Within r2SCAN and r2SCAN+rVV10, P2 Se6 Zr1 (space group R3, #146) is found to have an ε_inf of 7.47, a vibrational part of the static dielectric constant of 2.95, a real part of the refractive index of 2.73, a birefringence of 0.569, a R (below E_g) of 0.216 and an electronic polarizability of 39.9 Å³ per formula unit. I3 Nb1 O1 (space group C2, #5) was studied in r2SCAN and r2SCAN+rVV10, where its ε_inf equals 6.50, its vibrational part of the static dielectric constant equals 3.01, its real part of the refractive index equals 2.55, its birefringence equals 0.130, its R (below E_g) equals 0.191 and its electronic polarizability equals 24.2 Å³ per formula unit. Within HSE06, hexagonal TlNiF₃ (space group P6₃/mmc, #194) is found to have an ε_inf of 3.14, a real part of the refractive index of 1.77, a birefringence of 0.004, a R (below E_g) of 0.078 and an electronic polarizability of 7.05 Å³ per formula unit. K3Na(SeO4)2 (space group C2/c) was studied in HSE06, where its ε_inf equals 2.37, its real part of the refractive index equals 1.54, its birefringence equals 0.014, its R (below E_g) equals 0.045 and its electronic polarizability equals 16.6 Å³ per formula unit. Within HSE06, O7 Sr1 V3 (space group Pnma, #62) is found to have an ε_inf of 3.46, a real part of the refractive index of 1.86, a birefringence of 0.040, a R (below E_g) of 0.090 and an electronic polarizability of 16.2 Å³ per formula unit. ZnTe (space group P63mc) was studied in HSE06, where its ε_inf equals 7.31, its real part of the refractive index equals 2.70, its birefringence equals 0.006, its R (below E_g) equals 0.211 and its electronic polarizability equals 9.09 Å³ per formula unit. When ZnTe (F-43m) is measured, the electronic permittivity is 7.3 (optical dielectric constant) and the refractive index is 2.98 (visible). Within HSE06, Al1 H8 N4 Rb1 (space group P4/n, #85) is found to have an ε_inf of 2.64, a real part of the refractive index of 1.63, a birefringence of 0.029, a R (below E_g) of 0.057 and an electronic polarizability of 11.2 Å³ per formula unit. F1 N1 Zn2 (space group Pna2₁, #33) was studied in r2SCAN, where its ε_inf equals 3.38, its vibrational part of the static dielectric constant equals 4.33, its real part of the refractive index equals 1.84, its birefringence equals 0.053, its R (below E_g) equals 0.087 and its electronic polarizability equals 6.84 Å³ per formula unit. Within r2SCAN+U and HSE06, beta-CoSO₄ is found to have an ε_inf of 2.88, a vibrational part of the static dielectric constant of 4.65, a real part of the refractive index of 1.70, a birefringence of 0.015, a R (below E_g) of 0.067 and an electronic polarizability of 6.31 Å³ per formula unit. Zr3Ni3Sb4 (space group I-43d) was studied in r2SCAN, where its ε_inf equals 30.3, its vibrational part of the static dielectric constant equals 15.6, its real part of the refractive index equals 5.51, its birefringence equals 0.000, its R (below E_g) equals 0.480 and its electronic polarizability equals 40.7 Å³ per formula unit. Within r2SCAN+U and HSE06, Li1 O3 U1 (space group R3c, #161) is found to have an ε_inf of 4.33, a vibrational part of the static dielectric constant of 20.4, a real part of the refractive index of 2.08, a birefringence of 0.067, a R (below E_g) of 0.123 and an electronic polarizability of 8.04 Å³ per formula unit. Within HSE06, Bi1 Ga1 O3 (space group P4mm, #99) is found to have an ε_inf of 5.06, a real part of the refractive index of 2.25, a birefringence of 0.239, a R (below E_g) of 0.148 and an electronic polarizability of 8.80 Å³ per formula unit. C₂H₄AgN₅O₅ (space group Cc, #9) was studied in HSE06, where its ε_inf equals 2.76, its real part of the refractive index equals 1.66, its birefringence equals 0.155, its R (below E_g) equals 0.062 and its electronic polarizability equals 14.5 Å³ per formula unit. Within r2SCAN, Al4 Ba1 S7 (space group Pmn2₁, #31) is found to have an ε_inf of 4.55, a vibrational part of the static dielectric constant of 8.25, a real part of the refractive index of 2.13, a birefringence of 0.005, a R (below E_g) of 0.131 and an electronic polarizability of 35.7 Å³ per formula unit. La6MoO12 (space group R-3) was studied in HSE06, where its ε_inf equals 4.25, its real part of the refractive index equals 2.06, its birefringence equals 0.063, its R (below E_g) equals 0.120 and its electronic polarizability equals 37.7 Å³ per formula unit. Within HSE06, CaAgMgF6 (space group P42nm) is found to have an ε_inf of 2.34, a real part of the refractive index of 1.53, a birefringence of 0.025, a R (below E_g) of 0.044 and an electronic polarizability of 9.04 Å³ per formula unit.